DFT results

With HSE06, we obtain for ZrTiO4 in P2/c a magnetization M of 0.0 μB/atom.
With r²SCAN, we obtain for LiTaIr2 in #225 a mass density of 16.62 g/cm3, an E_hull (compound itself excluded from the hull) of -138 meV per atom, an atomisation energy per atom of 6.62 eV per atom and a total DOS at the Fermi energy of 0.05 per eV per atom.